Computed values

Task: estimate the OFR2 result for orthorhombic LaCo2PtAl2 (Cccm).
Answer: formation energy from the elements -0.61 eV atom⁻¹

Q: What does DFT (LDA) give for NbVC (P21/m)?
A: The formation energy from the elements is -0.47 eV atom⁻¹.